{"compound": "ordered Cd0.5Zn0.5Te", "space_group": "Pmc2_1", "system": "[100]–[001] shear strain: +3%", "method": "DFT-r2SCAN", "strain energy [meV per atom]": 1.347, "stress in shear [GPa]": 0.452}
{"compound": "K2PtF4Cl2", "space_group": "I4/mmm", "method": "DD-RSH-CAM", "calculated min. direct gap [eV]": 6.024}
{"compound": "barium hafnium sulfide Ba2HfS4", "space_group": "I4/mmm", "method": "DFT-PBEsol", "strong-absorption onset (α = 10 μm⁻¹) [eV]": 2.131, "optical reflectivity at a wavelength of 589 nm [%]": 28.43, "n at 589 nm": 3.212, "k at 589 nm": 0.460, "n at 193 nm": 2.201, "k at 193 nm": 1.579}
{"compound": "aluminum nitride", "space_group": "P4_2/mnm", "observed": "AlN (P63mc): refractive index = 2.154 (at 589 nm)", "method": "HSE06+BSE", "refractive index n at 589 nm with electron-hole interaction": 2.176}
{"compound": "ordered BaZn2Al0.5Ga0.5Sn", "space_group": "Amm2", "method": "AM05", "remark": "doubtful: it includes the strain energy of another functional's geometry", "formation energy from the elements [eV per atom]": -0.3}
{"compound": "chalcopyrite-type CuPN2", "method": "DFT-r2SCAN", "remark": "without LO-TO splitting", "highest Γ-point phonon frequency [cm^-1]": 1027}
{"compound": "titanium osmium telluride TiOsTe", "space_group": "F-43m", "method": "DFT-r2SCAN", "remark": "without LO-TO splitting", "highest Γ-point phonon frequency [cm^-1]": 232}
{"compound": "Mg2AlNbO6", "space_group": "I4/m", "method": "DFT-PBEsol", "remark": "without LO-TO splitting", "highest Γ-point phonon frequency [cm^-1]": 902}
{"compound": "Mg2RuIn3 intermetallic", "space_group": "R-3m", "method": "DFT-r2SCAN", "volume per atom [Å³ per atom]": 21}
{"compound": "barium copper hafnium selenide BaCu2HfSe4", "space_group": "I222", "method": "DD-r2SCANH", "calculated bandgap energy [eV]": 2.5}
{"compound": "WMoPtAl intermetallic", "space_group": "F-43m", "system": "lattice fixed to that of WMoNiAl", "method": "DFT-HSE06", "lowest zone-center optical phonon frequency (negative if imaginary) [cm^-1]": 156.9}
{"compound": "SnGe2Si5", "space_group": "Pmm2", "system": "-1.2% biaxial strain in the (100) plane", "method": "DFT-r2SCAN", "lowest zone-center optical phonon frequency (negative if imaginary) [cm^-1]": 73.12}